Calculated properties

compound; space group; functional; bulk modulus [GPa]
VZr₂Se₆; R3̄; rVV10; 38
TaCaSr₂O₆; C2/m; SevenNet-0 (machine-learned potential); 101
Rh₂FeHf₃; P4/mmm; PET-OMat-S (machine-learned potential); 173
AgZnAsO4; I-4; MACE-MPA-0+D3(BJ) (machine-learned potential); 47
ZnAgPO₄; I4̄; SevenNet-l3i5 (machine-learned potential); 71
WCr₃Ta₄N₄; I4mm; HSE; 336
ordered Sr₀.₅Ca₀.₅B₂C₂; I422; PET-OMat-S (machine-learned potential); 125
MnFe4; I4/mmm; PET-OMat-S (machine-learned potential); 165
ordered NaInAs₀.₂₅P₀.₇₅; P1; r²SCAN; 34
GaZrHf₃Si; C2; GGA-PBEsol; 133
Bi₂La₈As₃PTe₂; C2/m; HSE; 64
InGa5BAs7; R3m; GFN1-xTB (tight binding); 65
Pt₆Nb₂TaW₃; C2/m; PET-OMat-S (machine-learned potential); 254
Ag₃MnSe₄; I4̄2m; MACE-MPA-0 (machine-learned potential); 49
Ni₂IrLa; R3m; PET-OMat-S (machine-learned potential); 99
ordered Mg₀.₇₅Hg₀.₂₅Te₀.₂₅Se₀.₇₅; R3m; PET-OMat-S (machine-learned potential); 41
Ba₂TeH₂; I4/mmm; r²SCAN; 32
BiRuAs; P2₁/c; GGA-PBEsol; 114
Al₂GaCa₂; C2/m; GGA-PBEsol; 48
VZr₂N₃; Immm; MACE-MPA-0 (machine-learned potential); 223
Ni₂PdPt₃Fe₆; P4/mmm; GGA-PBEsol; 220
Cu₂Pd₃; P4/mmm; EAM (force field); 157
AlRu₅Ti₄; P4/mmm; HSE; 241
CaSr₄Ba; P4/mmm; GGA-PBEsol; 12
TiSiC₂; P4̄m2; GGA-PBEsol; 190
Co₉MnV₂; P4/mmm; MACE-MPA-0 (machine-learned potential); 185
AgCu9; C2/m; PET-MAD-S 1.6 (machine-learned potential); 128
Cu₃GeO₄; Pmn2₁; MACE-MPA-0 (machine-learned potential); 60
Sc₂NS; P6₃/mmc; GGA-PBEsol; 152
In₂CuLa; Cmcm; GGA-PBEsol; 70
HgCu₂GeSTe₃; Cm; PET-MAD-S 1.6 (machine-learned potential); 54
HfSrP₂; R3m; PET-MAD-S 1.6 (machine-learned potential); 80